When Ni3Al2B2 [Cmmm] is calculated with r²SCAN, the average imaginary part of the interband relative permittivity (800–2500 nm) is 21. When Zr2Cu2Sn [P4/mbm] is calculated with r²SCAN, the average imaginary part of the interband relative permittivity (800–2500 nm) is 36. We ran r2SCAN+rVV10 on BaAcAlTe4 [P21/m] and found that its calculated electronic band gap is 1.11 eV. We ran r2SCAN+rVV10 on C8H8O3S [P2_1/c] and found that its Bader partial charge averaged over C sites is 0.06 e, its Bader partial charge averaged over H sites is 0.10 e, its Bader partial charge averaged over O sites is -1.32 e and its Bader partial charge averaged over S sites is 2.62 e. We ran r²SCAN on Li2Zr2Pt2GaAl [P-4m2] and found that its heat of formation is -0.94 eV atom⁻¹. When AuGeS [Pmn2_1] is calculated with r²SCAN, the shear elastic modulus is 21.5 GPa, the E-modulus is 59.5 GPa, the Poisson's ratio (μ) is 0.39, the density is 8.26 g/cc, the bulk modulus under hydrostatic loading is 86.7 GPa and the universal elastic anisotropy (A_U) is 0.57. We ran r²SCAN on ScHfCuGa [F-43m] and found that its total magnetic moment per atom is 0.22 μ_B/atom. We ran r²SCAN on Sc2IrPtAl4 [Amm2] and found that its average Bader volume of Sc is 11.5 Å^3, its average Bader volume of Ir is 36.6 Å^3, its average Bader volume of Pt is 35.0 Å^3 and its average Bader volume of Al is 10.9 Å^3. When Ca2IrC [P4/mmm] is calculated with r²SCAN, the minimum Ir–C interatomic distance is 1.91 Å and the minimum Ca–C interatomic distance is 2.56 Å. We ran r2SCAN+U+rVV10 on MnC6O6N2H6S2F6 [P-1] and found that its manganese electric field gradient (V_zz) is -2.16 ×10²¹ V/m², its (V_xx − V_yy)/V_zz at the Mn site is 0.15, its magnitude of the Mn quadrupole coupling constant is 17.3 MHz, its Mn NQR frequency ν_NQR (highest line) is 5.16 MHz, its nitrogen electric field gradient (V_zz) is -5.72 ×10²¹ V/m² and its (V_xx − V_yy)/V_zz at the N site is 0.01. We ran r²SCAN on Sr2MgPd4Si3 [P-4m2] and found that its mean atomic volume is 19.1 Å³/atom. When Ba2RhPtSn4 [Amm2] is calculated with r²SCAN, the minimum Rh–Sn interatomic distance is 2.74 Å, the minimum Pt–Sn interatomic distance is 2.78 Å, the minimum Ba–Rh interatomic distance is 3.44 Å and the minimum Ba–Pt interatomic distance is 3.46 Å. When RaAgTeF [P4/nmm] is calculated with r2SCAN+rVV10, the heat of formation is -2.15 eV atom⁻¹. We ran r2SCAN+U on Ca2ScPuO6 [P2_1/c] and found that its calcium electric field gradient (V_zz) is -2.76 ×10²¹ V/m², its (V_xx − V_yy)/V_zz at the Ca site is 0.57, its magnitude of the Ca quadrupole coupling constant is 2.73 MHz, its Ca NQR frequency ν_NQR (highest line) is 0.564 MHz, its scandium electric field gradient (V_zz) is 1.07 ×10²¹ V/m² and its (V_xx − V_yy)/V_zz at the Sc site is 0.46. We ran r²SCAN on ScW2Fe9 [R-3m] and found that its bulk resistivity times mean free path along the axis where the product is largest is 18.6 ×10⁻¹⁶ Ω m² and its transport spin polarization is 30 %. We ran r²SCAN on Ba2Au6GaAl [C2/m] and found that its average Bader volume of Ba is 27.6 Å^3, its average Bader volume of Au is 28.4 Å^3, its average Bader volume of Ga is 14.2 Å^3 and its average Bader volume of Al is 6.6 Å^3. We ran r2SCAN+U on Co2(AsO4)Cl [P2_1/m] and found that its occupation n_2p per O atom is 5.1, its occupied O 2p band center relative to the valence band maximum is -3.11 eV, its occupation n_3p per Cl atom is 5.6 and its occupied Cl 3p band center relative to the valence band maximum is -2.76 eV. When Cu3TiSe4 [P-43m] is calculated with r²SCAN, the ε_2^inter(3 eV) is 6.9 and the ε_2^inter(5 eV) is 3.1. When Cs2B2S3O13 [P2_1/c] is calculated with HSE, the calculated minimum direct energy gap is 7.96 eV and the calculated band gap with SOC is 7.94 eV. We ran r2SCAN+rVV10 on Mo3Te2S4 [P3m1] and found that its mean atomic volume is 20.9 Å³/atom. We ran r²SCAN on TiNbMoIr [F-43m] and found that its ω_p is 3.91 eV, its root-mean-square Fermi velocity is 5.48 ×10⁵ m/s and its bulk resistivity × electron mean free path is 19.2 ×10⁻¹⁶ Ω m². When EuAuAl [Pnma] is calculated with r²SCAN, the mean atomic volume is 22.4 Å³/atom. We ran r2SCAN+rVV10 on C3H5N7O5 [P2_1] and found that its electron band mass is 6.60 m_0. We ran r²SCAN on Sc3MgC [C2/m] and found that its occupation n_3d per Sc atom is 1.8, its occupied Sc 3d band center relative to the Fermi level is -1.57 eV, its occupation n_2p per C atom is 3.5 and its occupied C 2p band center relative to the Fermi level is -2.61 eV. We ran r²SCAN on Zr2FeIr [Fm-3m] and found that its occupation n_4d per Zr atom is 3.1, its occupied Zr 4d band center relative to the Fermi level is -2.70 eV, its occupation n_3d per Fe atom is 6.9, its occupied Fe 3d band center relative to the Fermi level is -1.68 eV, its occupation n_5d per Ir atom is 7.9 and its occupied Ir 5d band center relative to the Fermi level is -3.57 eV. We ran r²SCAN on Rb2NaPu3O12 [R-3m] and found that its effective mass of electrons in the (001) plane is 1.4 m_0. We ran r²SCAN on Fr3YF7 [Cm] and found that its convex hull distance ΔE_hull is 19 meV per atom, its density is 5.63 g/cc and its energy of formation including the spin-orbit interaction is -3.200 eV atom⁻¹. When Mn5Ir [Cmmm] is calculated with r²SCAN, the total magnetic moment per atom is 0.50 μ_B/atom. We ran r²SCAN on Pd2PtCu9 [P4/mmm] and found that its heat of formation is -0.12 eV atom⁻¹. When CaHfSb2 [R3m] is calculated with r2SCAN+rVV10, the Ca 3d projected DOS at the Fermi level (states/eV per Ca atom) is 0.15, the Hf 5d projected DOS at the Fermi level (states/eV per Hf atom) is 0.39, the Sb 5s projected DOS at the Fermi level (states/eV per Sb atom) is 0.002 and the Sb 5p projected DOS at the Fermi level (states/eV per Sb atom) is 0.16. We ran r2SCAN + spin-orbit coupling on In2(BF4)F [Cm] and found that its r2SCAN+SOC band gap is 1.18 eV. When Ba6RhAg3 [P2_1/c] is calculated with r²SCAN, the minimum Ba–Rh interatomic distance is 3.02 Å and the minimum Ba–Ag interatomic distance is 3.32 Å.